DFT results

compound  space group  case  functional  quadrupole coupling eQVzz/h of ⁶⁹Ga [MHz]  field-gradient asymmetry η  net spin on the atom (in its Voronoi cell) [electrons]  net s spin on the atom (in its PAW sphere) [electrons]  net p spin on the atom (in its PAW sphere) [electrons]  net d spin on the atom (in its PAW sphere) [electrons]
wurtzite gallium mononitride  P6$_3$mc  $\mathrm{In_{Ga}}$-$\mathrm{V_{Ga}}$ complex, charge -1, spin 1, about Cs symmetry, nucleus: Ga with 4 N at 1.92 to 1.95 Å, 1.92 Å from the atom with the most spin, mean of 2 alike  HSE  11.8  0.37  -0.005  -0.006  -0.011  0.009